TiMnMgS₄ in Imma; r2SCAN; magnetic moment per atom: 0.71 μB per atom
Cu₂Ni₁₅La₂ in R-3m; r2SCAN; magnetic moment per atom: 0.36 μB per atom
Pd₃Fe in I4/mmm; r2SCAN; magnetic moment per atom: 1.04 μB per atom [measured: Pd3Fe (Cu3Au type, Pm-3m): saturation moment per atom 1 μB (approximate value)]
PaCs₂S₃ in Cmcm; r2SCAN+rVV10; magnetic moment per atom: 0.17 μB per atom
RuBi₂CaO₆ in C2; r2SCAN; magnetic moment per atom: 0.00 μB per atom
TcRb₂Br₅F in I4mm; r2SCAN+rVV10; magnetic moment per atom: 0.00 μB per atom
MnSb3(PO4)6 in P1; r2SCAN+U; magnetic moment per atom: 0.12 μB per atom
VMnGaC in P-3m1; r2SCAN; magnetic moment per atom: 0.61 μB per atom